interfacial Si at coincident Rh(111)/Ti(0001) (most stable site, one solute atom per 1.00 nm², matched at 16:13 surface cells, rotated by 13.9°, Ti strained by 1.6% and 1.6%) was studied in r2SCAN (remark: an idealized interface, with no sites tried inside the Ti; a lower structure may exist), where its shortest Si-Rh distance from the solute equals 2.58 Å, its Bader charge of the Si solute equals 0.59 e, its Hirshfeld magnetic moment of the Si solute equals 0.00 μB and its Voronoi volume of the Si solute equals 13.6 Å³.
Within r2SCAN, substitutional lanthanum on an titanium site in a-TiSi (mean over sites) (remark: not checked against measurements; a learned potential made the glass; only 2 sites gave a value; sites were chosen for an easy hop of the host's atom) is found to have a barrier to hop into a neighbouring Ti vacancy of 0.54 eV.
the reaction Ni(iPr-amd)2* → Ni(iPr-amd)* + iPr-amd* on Ni/Si-terminated NiSi(111) precovered with 3.9 Cl per nm² (1.54 nm² cell, iPr-amd: N,N'-diisopropylacetamidinate) was studied in r2SCAN+rVV10//rev-vdW-DF2 (remark: the same calculation in rev-vdW-DF2 missed its lab check on clean surfaces' barriers; the surface itself rearranges; the layer rearranges into a higher form than its reference, and a lower one may exist; an adsorbed state may be short-lived; the saddle has no imaginary mode on a rigid slab; the search may have missed a lower arrangement of the layer), where its activation barrier from the adsorbed reactant equals 0.50 eV.
The reaction H2S(g) → SH* + H* (dissociative adsorption) at two atoms of one trimer (bare As and bare As) on clean (2×2)-reconstructed GaAs(111)B surface (1.66 nm² cell) was studied in RPBE//r2SCAN+rVV10 (remark: r2SCAN+rVV10 missed its lab check on barriers), where its activation barrier (from the adsorbed state) equals 1.61 eV, its transition-state energy (relative to the separated reactants) equals 1.64 eV and its overall barrier (largest rise from any state to a later one) equals 1.64 eV.
Ni on Hf's site in monoclinic HfO2 (P21/c) (charge -2, 2 unpaired electrons, no free-carrier scattering, 1e20 defects/cm³, averaged over directions) was studied in HSE06 (partly with r2SCAN force constants) + T-matrix and Boltzmann transport (remark: the same calculation in r2SCAN missed its lab check on dopants that give free carriers; the defect's scattering is probably a little low; leaves out scattering by the defect's spin or reorientation; the host's anharmonic force constants fit less well than usual), where its lattice thermal conductivity at 300 K (free paths limited by boundaries to 20 nm) equals 4.81 W/(m K), its lattice thermal conductivity at 300 K (free paths limited by boundaries to 100 nm) equals 7.21 W/(m K) and its lattice thermal conductivity at 300 K (free paths limited by boundaries to 1000 nm) equals 9.94 W/(m K).
Within RPBE, Ag migration along the Σ5 (210)[001] symmetric tilt grain boundary in fcc Ir (remark: the same calculation in r2SCAN missed its lab check) is found to have an energy of the substitutional Ag above the most stable state of Ag there of 0.00 eV, an energy of the pair of substitutional Ag and a vacancy on Ir sites above the most stable state of Ag there of 0.99 eV and an energy of the Ag interstitial or interstitialcy above the most stable state of Ag there of 1.64 eV.
An O atom (in ClMoO2; bonded to Mo, and to Ta of the surface; one of 2 alike) of the adsorbed product of the step MoO2Cl2 → MoO2Cl* + Cl* on distorted cubic TaN(100) without adsorbates (coverage 0.65 per nm²) was studied in PBEsol ΔSCF on r2SCAN+rVV10 geometries (remark: not checked against measurements; the thin slab distorts; the surface is metastable, as it has a lower form; the program warned about the relaxation's electronic state; the slab is probably too thin, so it may be 0.4 eV off; the product may have lower forms), where its core-level O 1s binding-energy shift (relative to O bonded to Mo in gaseous MoO2Cl2, after adding the adsorbate-free surface's work function) equals -4.75 eV.
Within RPBE on rescaled r2SCAN geometries, a free-standing (001) slab, 0.55 nm thick, of Hf1 Si2 (Cmcm, #63) (3 atomic layers, 300 K, current along [1-10]) (remark: not checked against measurements) is found to have a ballistic conductance per width (Fermi level shifted by -0.2 eV) of 3.73 G₀/nm, a ballistic conductance per width (Fermi level shifted by -0.1 eV) of 3.80 G₀/nm, a ballistic conductance per width (Fermi level shifted by +0.1 eV) of 4.17 G₀/nm and a ballistic conductance per width (Fermi level shifted by +0.2 eV) of 3.77 G₀/nm.
Within harmonic transition-state theory on RPBE//rev-vdW-DF2, the dissociation of adsorbed RuCl2(CO)3 into adsorbed RuCl(CO)3 and Cl on Zn-precovered Ru(0001) (15.7 Zn atoms per nm²) (1.02 nm² cell) (remark: may be too fast, as any rise to the separated fragments isn't counted) is found to have a log10 of the reaction probability per collision from the gas (300 °C) of -1.1.
The Ge-Cu pair (Ge_Si–Cu_i) in α-quartz SiO2 (P3_221, #154) (charge +2, spin 1/2, about C1 symmetry, nucleus: O with 1 Si at 1.68 Å, 1 Ge at 1.78 Å and 1 Cu at 2.16 Å, 2.16 Å from the atom with the most spin) was studied in DD-PBE0 on HSE06 geometries (remark: the sign means little, as η is near 1), where its quadrupole coupling eQVzz/h of ¹⁷O equals 5.59 MHz.
Within rev-vdW-DF2, the reaction Ru(EtCp)2* + H* → Ru(EtCp)* + EtCpH* on Al/Ru-terminated RuAl(110) (EtCpH: 1-ethylcyclopentadiene) (remark: this method puts whole depositions too far uphill) is found to have a reaction energy (each species adsorbed separately) of -1.45 eV.
Within r2SCAN (VASP), N_As at the (111) CTB in As1 B1 (F-43m, #216) (a rotation twin, charge 0) (remark: not checked against measurements; no larger than its uncertainty) is found to have a change in the fault energy per 1% of sites (of the As sites, estimated for a dilute random solution) of -0.3 mJ/m².
Within r2SCAN-D4//ωB97X-D3(BJ), gas-phase DEA to Nb(tBu)F4 giving NbF4 + tBu⁻ (remark: not checked against measurements) is found to have a thermochemical threshold energy at 0 K of 2.19 eV.
Within r2SCAN, a V_O–H complex near the m-HfO2(001)/a-SiO2 interface (0.5 Å into the monoclinic HfO2 from interface 2) (remark: one site in one model; includes a wider rearrangement of the stack; the passivant doesn't stay bonded at the defect; its depth differs with its charge; not checked against measurements) is found to have a binding energy (positive if bound) relative to interstitial H 3.2 Å into the amorphous SiO2 (Fermi level at the VBM of monoclinic HfO2) of -0.56 eV.
Within r2SCAN+rVV10, Ag(100) slab, initially bare, with F surface coverage of 3.0 atoms per square nanometre (1.33 nm² cell) (remark: from a provisional projection) is found to have a mean F-Ag ICOHP (added F bonded to 4 Ag) of -0.58 eV and a mean F-Ag bond order ICOBI (added F bonded to 4 Ag) of 0.08.
Within transition-state theory with Eckart tunneling on r2SCAN-D4//ωB97X-D3(BJ), the gas-phase reaction Ga(CH3)2I + HI → Ga(CH3)I2 + CH4 (remark: the same calculation in ωB97M-V missed its lab check on rates) is found to have a log10 of the rate constant in cm³ molecule⁻¹ s⁻¹ (100 °C, high-pressure limit) of -16.1, a log10 of the rate constant in cm³ molecule⁻¹ s⁻¹ (200 °C, high-pressure limit) of -15.5, a log10 of the rate constant in cm³ molecule⁻¹ s⁻¹ (300 °C, high-pressure limit) of -15.0 and a log10 of the rate constant in cm³ molecule⁻¹ s⁻¹ (400 °C, high-pressure limit) of -14.7.
Within RPBE on r2SCAN geometries, Fe on Si's site in TiSi (Pnma) is found to have a magnetic moment of Fe of 1.41 μB.
zb-AlN:Ga,La with Ga on 8.33% and La on 8.33% of cation sites (stress-free, one quasi-random Al40Ga4La4N48 cell) was studied in PBEsol (remark: the same calculation in HSE06 missed its lab check), where its theoretical band gap (counting any defect levels) equals 2.47 eV.
Within r2SCAN, an O atom (bonded to 1 In and 3 Ga at 1.92 to 2.20 Å) in amorphous In-Ga-Zn oxide (In:Ga:Zn = 1:4:1) (defect-free, quenched sample 7) (remark: such values missed their lab check; a learned potential made the glass) is found to have a quadrupole coupling C_Q of ¹⁷O of 2.48 MHz and a field-gradient asymmetry η of 0.75.
Within DD-r2SCAN, Os on Zn's site in wurtzite ZnO (P63mc) (in its lowest form at each charge) (remark: not checked against measurements) is found to have a lowest principal value of the elastic dipole (positive if it expands the crystal) (charge +2, Fermi level at the valence band top) of 7.0 eV, a middle principal value of the elastic dipole (positive if it expands the crystal) (charge +2, Fermi level at the valence band top) of 12.7 eV and a highest principal value of the elastic dipole (positive if it expands the crystal) (charge +2, Fermi level at the valence band top) of 12.7 eV.
Within r2SCAN on HSE06 geometries, the Au-Cr pair (Au_Si–Cr_i) in Si (charge +1, spin 1, about C3v symmetry, nucleus: Si with 3 Si at 2.35 to 2.40 Å, 1 Au at 2.49 Å and 1 Cr at 2.72 Å, 2.72 Å from the atom with the most spin, mean of 3 alike) (remark: may be spin-contaminated) is found to have a net spin on the atom (in its Voronoi cell) of -0.156 electrons.
Within HSE06 on r2SCAN geometries, an H atom (neighbours Ga at 1.70 Å (which has 5 O), In at 1.88 Å (4 O); nearest O at 2.31 and 2.37 Å) at an O vacancy with one H 2.9 Å away (charge 0; as H on metal; the missing O was bonded to 3 In and 1 Ga; the metals nearest to the vacant site are In at 1.8 Å, In at 2.2 Å, Ga at 2.2 Å, In at 3.4 Å and In at 3.6 Å) in amorphous InGaZnO4 (remark: not checked against measurements; a learned potential made the glass; it may ionize in a larger cell; this form is never the stable one in HSE06) is found to have an isotropic ¹H hyperfine coupling of 138 MHz, a principal ¹H hyperfine value (smallest in size) of 134 MHz, a principal ¹H hyperfine value (middle in size) of 137 MHz and a principal ¹H hyperfine value (largest in size) of 142 MHz.
Migration of the Ag interstitial in alpha-CaF2 (path: the lowest for long-range travel, charge 0) was studied in HSE06 (remark: not checked against measurements), where its migration barrier equals 0.97 eV and its migration volume (positive if pressure raises the barrier) equals 1.1 Å³.
a 6-layer stack of WSe2 in AbA BcB AbA BcB CaC BcB stacking (sites lettered from the bottom, anions in capitals) was studied in rev-vdW-DF2 (remark: not checked against measurements), where its lattice constant (fixed at the lone layer's) equals 3.299 Å, its electrostatic potential step (vacuum above minus below) equals -53.3 mV and its out-of-plane 2D polarization (positive upward) equals -0.472 pC/m.